Computed values

O at an interstitial site in amorphous InGaZnO$_{4}$ formed by cooling at 3 K/ps, at a site where it rests at charge 0 as a peroxide ion, with O bonded to Ga at 1.89 Å, Zn at 2.01 Å, Ga at 2.27 Å, and O bonded to Ga at 1.96 Å, Zn at 2.26 Å by HISS (remark: a learned potential made the glass; not checked against measurements, and a related check on crystals missed; one site in one model) → (0/-2) transition level below the conduction band 1.53 eV, (0/-2) transition level above the valence band 1.96 eV
interstitial H in amorphous In-Ga-Zn oxide (In:Ga:Zn = 1:3:2), 168-atom sample no. 7 by HSE06 (relaxed in HSE06) (remark: a learned potential made the glass; not checked against measurements; the RPA puts such levels lower in energy) → position of the (+1/-1) defect level below the bottom of the conduction band (energetically most favourable site for each charge, hydride centres only at -1) -0.37 eV, energy separation E$_{C}$ − E$_{T}$ for the +1/-1 transition between the lowest-energy sites of the two charge states -0.12 eV
molecular O$_{2}$ at an interstitial site in a-Ga$_{2}$O$_{3}$, site beside a cavity, triplet O$_{2}$ when q = 0, no metal–O bond at either end by DFT (r2SCAN) (remark: a learned potential made the glass; not checked against measurements, and a related check on crystals missed; one site in one model) → (0/-2) transition level below the conduction band 0.90 eV
interstitial O in amorphous In-Ga oxide (In:Ga = 1:2), at a site where it rests at charge 0 as a peroxide ion, with O bonded to Ga at 1.95 Å, In at 2.31 Å, In at 2.54 Å, and O bonded to In at 2.19 Å, In at 2.22 Å, In at 2.49 Å by hybrid DFT (HSE06) (remark: a learned potential made the glass; not checked against measurements, and a related check on crystals missed; the RPA puts such levels lower in energy; one site in one model) → (0/-2) transition level below the conduction band 1.41 eV
O_i in a-Ga-Zn-O (Ga:Zn = 2:1), at a site where it rests at charge 0 as a peroxide ion, with O bonded to Ga at 1.89 Å, Ga at 2.00 Å, Zn at 2.45 Å, and O bonded to Zn at 1.97 Å, Ga at 2.07 Å by HSE06 (relaxed in HSE06) (remark: a learned potential made the glass; not checked against measurements, and a related check on crystals missed; the RPA puts such levels lower in energy; one site in one model) → (0/-2) transition level below the conduction band 1.45 eV
Cl on O's site in amorphous In-Ga oxide (In:Ga = 3:1), at an O site originally bonded to Ga at 1.89 Å, Ga at 1.98 Å, In at 2.15 Å, In at 2.45 Å by DFT (r2SCAN) (remark: a learned potential made the glass; not checked against measurements; one site in one model; in a larger cell the conduction band may take its electrons; the ion has left its site, so it's more like an interstitial near a neutral vacancy; includes a lasting rearrangement of the glass) → (+1/-1) transition level below the conduction band -1.74 eV
H_i in a-In-Ga-O (In:Ga = 2:1), sample mean by HSE06 (relaxed in HSE06) (remark: a learned potential made the glass; not checked against measurements; the RPA puts such levels lower in energy; some of its traps are shallow in r2SCAN, and may ionise in a larger cell) → energy separation E$_{C}$ − E$_{T}$ for the +1/-1 transition between the lowest-energy sites of the two charge states -0.77 eV
N_O defect in a-In-Ga-Zn-O with a cation ratio of In:Ga:Zn = 1:1:4, O site, d(O–Ga) = 1.84, 1.88 Å and d(O–Zn) = 2.02, 2.25 Å in the pristine structure by HISS (remark: a learned potential made the glass; not checked against measurements, and a related check on crystals missed; a single hole may be bound too weakly; one site in one model) → (+1/0) donor level below the conduction band 0.88 eV, (+1/0) donor level above the valence band 2.37 eV
F adsorbed on free-standing single-layer h-BN by r²SCAN+rVV10 + spin-orbit coupling (remark: depends on the cell's size; the conduction band edge is a weakly bound state; such values missed their lab check) → (+1/0) donor level below the conduction band 5.70 eV
interstitial O in amorphous In-Zn oxide (In:Zn = 5:1), at a site where it rests at charge 0 as a peroxide ion, with O bonded to In at 2.24 Å, In at 2.26 Å, In at 2.48 Å, and O bonded to Zn at 1.99 Å, In at 2.16 Å, In at 2.47 Å by HSE06 (relaxed in HSE06) (remark: a learned potential made the glass; not checked against measurements, and a related check on crystals missed; the RPA puts such levels lower in energy; one site in one model) → (0/-2) transition level below the conduction band 0.60 eV
peroxide center from intrinsic hole trapping (q = +2) in amorphous indium-gallium-zinc oxide with a metal atom ratio of 5:1:3, in a few-Å radius around an O site at the VB edge, original nearest neighbors Zn 2.00 Å, In 2.09 Å, In 2.14 Å by DFT (r2SCAN) (remark: a learned potential made the glass; not checked against measurements, and a related check on crystals missed; a single hole may be bound too weakly; one site in one model) → (+2/+1) double donor level below the conduction band 0.97 eV, (+2/+1) double donor level above the valence band 0.19 eV
N_O defect in a-In-Ga-Zn-O with a cation ratio of In:Ga:Zn = 3:1:2, O site, original bond lengths Ga–O 1.88 Å, Zn–O 2.01 Å, In–O 2.10 and 2.16 Å by HISS (remark: a learned potential made the glass; not checked against measurements, and a related check on crystals missed; one site in one model; may include the glass's own relaxation) → (+1/-1) transition level below the conduction band 0.72 eV, (+1/-1) transition level above the valence band 2.34 eV
interstitial O$_{2}$ in an amorphous In–Ga–Zn oxide with atomic ratio In:Ga:Zn = 3:2:1, in the configuration beside a void that for defect charge 0 is triplet-state O$_{2}$, one oxygen atom having a 2.36 Å bond to zinc and the other no bond to a metal by HISS (remark: a learned potential made the glass; not checked against measurements, and a related check on crystals missed; one site in one model) → (0/-2) transition level below the conduction band 1.05 eV, (0/-1) acceptor level below the conduction band 1.13 eV, (-1/-2) double acceptor level below the conduction band 0.96 eV
a-In-Ga-Zn-O (In:Ga:Zn = 1:2:1) containing an O_i defect, at a site where it rests at charge 0 as a peroxide ion, with O bonded to Ga at 1.93 Å, Zn at 2.11 Å, and O bonded to Ga at 1.93 Å, In at 2.23 Å by HSE06 (relaxed in HSE06) (remark: a learned potential made the glass; not checked against measurements, and a related check on crystals missed; the RPA puts such levels lower in energy; one site in one model) → (0/-2) transition level below the conduction band 1.17 eV
O_i in a-In-Zn-O (In:Zn = 2:1), site hosting a peroxo group at defect charge 0, one O having In neighbors at 2.07 and 2.37 Å, its partner Zn at 2.02 Å and In at 2.26 and 2.28 Å by hybrid DFT (HSE06) (remark: a learned potential made the glass; not checked against measurements, and a related check on crystals missed; a single hole may be bound too weakly; one site in one model; includes a lasting rearrangement of the glass) → (0/-1) acceptor level below the conduction band 0.39 eV, (-1/-2) double acceptor level below the conduction band 1.22 eV, (0/-1) acceptor level above the valence band 1.48 eV, (-1/-2) double acceptor level above the valence band 0.65 eV
F on O's site in amorphous In-Zn oxide (In:Zn = 1:2), at an O site originally bonded to Zn at 1.92 Å, Zn at 1.99 Å, Zn at 2.08 Å, In at 2.10 Å by HISS (remark: a learned potential made the glass; not checked against measurements; one site in one model; a lower form of another sort isn't counted) → (+1/-1) transition level below the conduction band -0.70 eV
interstitial O in amorphous In-Ga-Zn oxide (In:Ga:Zn = 4:1:1), at a site where it rests at charge 0 as a peroxide ion, with O bonded to In at 2.12 Å, In at 2.29 Å, and O bonded to Ga at 2.07 Å, In at 2.17 Å, In at 2.49 Å by DFT (r2SCAN) (remark: a learned potential made the glass; not checked against measurements, and a related check on crystals missed; a single hole may be bound too weakly; one site in one model) → (0/-1) acceptor level below the conduction band 0.51 eV, (0/-1) acceptor level above the valence band 0.71 eV
missing oxygen atom in amorphous In-Ga-Zn oxide with In, Ga and Zn in the atomic ratio 2:1:1, 171-atom supercell, sample 2 by HSE06 (relaxed in HSE06) (remark: a learned potential made the glass; not checked against measurements; the RPA puts such levels lower in energy; corrected for the glass's own relaxation) → energy separation E$_{C}$ − E$_{T}$ for the +2/0 transition between the lowest-energy sites of the two charge states -0.30 eV
O_i in a-In-Zn-O (In:Zn = 1:1), at a site where it rests at charge 0 as a peroxide ion, with O bonded to In at 2.19 Å, In at 2.23 Å, In at 2.30 Å, and O bonded to Zn at 1.99 Å, In at 2.27 Å by DD-PBE0 (remark: a learned potential made the glass; not checked against measurements, and a related check on crystals missed; a single hole may be bound too weakly; one site in one model; includes a lasting rearrangement of the glass) → (0/-1) acceptor level below the conduction band 0.58 eV, (-1/-2) double acceptor level below the conduction band 1.48 eV, (0/-1) acceptor level above the valence band 1.95 eV, (-1/-2) double acceptor level above the valence band 1.06 eV
N_O defect in a-In-Ga-Zn-O with a cation ratio of In:Ga:Zn = 3:1:1, 3-fold O site, pre-defect bonds to In of 2.03/2.06/2.09 Å by DD-PBE0 (remark: a learned potential made the glass; not checked against measurements, and a related check on crystals missed; one site in one model) → (+1/-1) transition level below the conduction band 0.51 eV, (+1/-1) transition level above the valence band 2.39 eV
a-In-Ga-Zn-O (In:Ga:Zn = 1:1:2) containing an O_i defect, at a site where it rests at charge 0 as a peroxide ion, with O bonded to Zn at 1.98 Å, In at 2.30 Å, In at 2.33 Å, and O bonded to Zn at 2.05 Å, Zn at 2.30 Å by DFT (r2SCAN) (remark: a learned potential made the glass; not checked against measurements, and a related check on crystals missed; a single hole may be bound too weakly; one site in one model) → (-1/-2) double acceptor level below the conduction band 0.84 eV, (-1/-2) double acceptor level above the valence band 0.48 eV
interstitial H in amorphous In-Ga-Zn oxide (In:Ga:Zn = 5:1:6), 162-atom sample no. 5 by DFT (r2SCAN) (remark: a learned potential made the glass; not checked against measurements; the RPA puts such levels lower in energy) → position of the (+1/-1) defect level below the bottom of the conduction band (energetically most favourable site for each charge, hydride centres only at -1) -1.00 eV